Crystal, Space group, System, Method, Remark, Result, experimental value
Ag3TiF7, R3m, -, r2SCAN, -, lattice constant a 7.197 Å; lattice constant c 9.721 Å; density 5.763 g/cm³; mean distance to the nearest neighbour 2.060 Å; shortest distance from F to its first shell of neighbours 1.915 Å; longest distance from F to its first shell of neighbours 1.979 Å, -
BaSrF2Br2, P4mm, -, r2SCAN, -, lattice constant a 4.377 Å; lattice constant c 7.418 Å; density 4.940 g/cm³; mean distance to the nearest neighbour 2.822 Å, -
Au2HgSiS3Te, Cm, "biaxial ε∥ = +2.25%, (001) plane", r2SCAN, -, lattice constant a 9.320 Å; lattice constant b 7.897 Å; lattice constant c 7.135 Å; density 6.821 g/cm³; mean distance to the nearest neighbour 2.312 Å; shortest distance from Te to its first shell of neighbours 2.561 Å, -
Ir4Cu, I4/m, -, r2SCAN, -, lattice constant a 6.008 Å; lattice constant c 3.811 Å; density 20.10 g/cm³; mean distance to the nearest neighbour 2.664 Å; mean distance from Ir to its 12 nearest neighbours 2.690 Å, -
Cu2HgSnTe4, I-42m, -, r2SCAN, -, lattice constant a 6.258 Å; lattice constant c 12.37 Å; density 6.559 g/cm³; mean distance to the nearest neighbour 2.644 Å; shortest distance from Hg to its first shell of neighbours 2.847 Å; longest distance from Hg to its first shell of neighbours 2.847 Å, "a = 6.191 Å (tetragonal), density 6.66 g/cm³ (tetragonal, directly measured, not X-ray)"
InZn, Pmmn, -, PBEsol, doubtful, lattice constant a 3.356 Å; lattice constant b 5.263 Å, -
La2Y2O4TeSe, Amm2, "biaxial ε∥ = +1%, (001) plane", r2SCAN, -, lattice constant a 5.678 Å; lattice constant b 5.678 Å; lattice constant c 12.60 Å; density 5.937 g/cm³; mean distance to the nearest neighbour 2.516 Å; shortest distance from Y to its first shell of neighbours 2.252 Å, -
SrZnC2N4, Cmcm, -, r2SCAN, -, lattice constant a 3.601 Å; lattice constant b 19.97 Å; lattice constant c 6.366 Å; density 3.381 g/cm³; mean distance to the nearest neighbour 1.484 Å; mean distance from Zn to its 4 nearest neighbours 2.014 Å, -
Te2PtS6, C2/m, -, r²SCAN+D3(BJ), -, lattice constant a 11.62 Å; lattice constant b 3.611 Å; lattice constant c 11.02 Å; density 4.985 g/cm³; mean distance to the nearest neighbour 2.454 Å; β of the conventional cell 112.1 °, -
GaAlPSb, Pmm2, -, r2SCAN, -, lattice constant a 4.103 Å; lattice constant b 4.105 Å; lattice constant c 5.821 Å; density 4.225 g/cm³; mean distance to the nearest neighbour 2.469 Å, -
YAgCuIn, Imm2, -, r2SCAN, -, lattice constant a 4.798 Å; lattice constant b 4.802 Å; lattice constant c 6.792 Å; density 7.962 g/cm³; mean distance to the nearest neighbour 2.939 Å; mean distance from Ag to its 8 nearest neighbours 2.940 Å, -
CuGeF6, P-1, "biaxial ε∥ = -1%, (001) plane", HSE06, -, lattice constant a 4.945 Å; lattice constant b 5.106 Å; lattice constant c 5.216 Å; density 4.195 g/cm³; mean distance to the nearest neighbour 1.813 Å; shortest distance from Cu to its first shell of neighbours 1.936 Å, -
TaVPt6, Cmmm, "biaxial ε∥ = +2.4%, (001) plane", r2SCAN, -, lattice constant a 5.654 Å; lattice constant b 8.166 Å; lattice constant c 5.440 Å; density 18.54 g/cm³; mean distance to the nearest neighbour 2.712 Å; shortest distance from Pt to its first shell of neighbours 2.704 Å, -
TaRuCoZn, F-43m, -, r2SCAN, -, lattice constant a 6.010 Å; density 12.43 g/cm³; mean distance to the nearest neighbour 2.603 Å, -
Fr6Te2SeS, P3, -, HSE06, -, lattice constant a 9.795 Å; lattice constant c 6.091 Å; density 5.592 g/cm³; mean distance to the nearest neighbour 3.430 Å, -
GaAl4N5, R3m, under 4 GPa pressure, r2SCAN, -, lattice constant a 3.088 Å; lattice constant c 37.84 Å; density 3.947 g/cm³; mean distance to the nearest neighbour 1.882 Å; shortest distance from Ga to its first shell of neighbours 1.914 Å; longest distance from Ga to its first shell of neighbours 1.947 Å, -